Simulation summary

crystal	space group	case	theory	remark	ΔE_sub [eV]
nine-layer rhombohedral barium ruthenate	-	rubidium dopant on a barium site (RbBa) (site 2 of 2), on 1 of 6 sublattice sites	DFT-LDA	doubtful: it includes the strain energy of another functional's geometry	3.06
monoclinic Sc₃In₃Ga₂N₈ (scandium indium gallium nitride)	P2/m	silicon dopant on a gallium site (SiGa) (site 2 of 2), on 1 of 4 sublattice sites	PET-OMat-S (machine-learned potential)	-	-0.30
trigonal Ti₃FeAl₃Si₂ (titanium iron aluminum silicide)	P31m	nickel dopant on a silicon site (NiSi), on 1 of 6 sublattice sites	DFT (PBEsol)	-	0.03
tetragonal ZnLiFrPo₂	I4̄m2	sulfur dopant on a polonium site (SPo), on 1 of 10 sublattice sites	HSE06 hybrid DFT	-	-0.71
tetragonal Cu-Al compound CuAl₅	P4/mmm	gallium dopant on an aluminum site (GaAl) (site 1 of 3), on 1 of 20 sublattice sites	HSE06 hybrid DFT	doubtful: it includes the strain energy of another functional's geometry	0.09
trigonal Al₃GaB₂As₆	P3m1	germanium dopant on an arsenic site (GeAs) (site 3 of 6), on 1 of 24 sublattice sites	HSE06 hybrid DFT	doubtful: it includes the strain energy of another functional's geometry	2.14
orthorhombic PuOsB₄ (plutonium osmium boride)	Cmmm	ruthenium dopant on an osmium site (RuOs), on 1 of 4 sublattice sites	PET-OMat-S (machine-learned potential)	not the ground state	-0.27
trigonal Ti₃TaAl₂N₂ (titanium tantalum aluminum nitride)	P3m1	oxygen dopant on a nitrogen site (ON) (next to 3 Ta and 3 Ti), on 1 of 8 sublattice sites	r2SCAN meta-GGA	-	-0.68
orthorhombic Ta₃B₄ (tantalum boride)	Immm	iron dopant on a tantalum site (FeTa) (7-fold site), on 1 of 15 sublattice sites	r2SCAN meta-GGA	-	1.82
trigonal HfZrPtSe₆ (hafnium zirconium platinum selenide)	P3m1	phosphorus dopant on a selenium site (PSe) (site 6 of 6), on 1 of 24 sublattice sites	vdW-DF3-opt1	doubtful: it includes the strain energy of another functional's geometry	0.69
cubic gold	Im3̄m	substitutional yttrium (YAu), on 1 of 32 sublattice sites	r²SCAN+SOC	doubtful	-2.75
Hf3Zr3NbN8	R-3m	W substituting for Zr, 1 in 6	r2SCAN meta-GGA	-	3.64